DFT results

Crystal	System	Method	Remark	Shortest bond from adsorbate B to surface Rh [Å]
BCl₃ on an otherwise clean Rh(111) surface	coverage 1.01 per nm², intact	rev-vdW-DF2	at best metastable, as a reacted form is lower in r2SCAN+rVV10	2.04